[RPBE ΔSCF on r2SCAN+rVV10 geometries] Mo(110) (clean surface), surface Mo atom (bonded to H and 10 Mo, and to O of the adsorbate; 0.1 Å above the adsorbate-free surface's top heavy atom) beside reacted H2O (split into OH (on Mo) and H (on Mo)), coverage 0.89 per nm² (remark: other products may be lower): binding energy of the Mo 3d5/2 photoemission line (zero at the Fermi level, calibrated using one measured line) = 227.89 eV, molybdenum 3d5/2 core-electron binding energy shift (ΔCEBE) from the same level in the substrate = -0.01 eV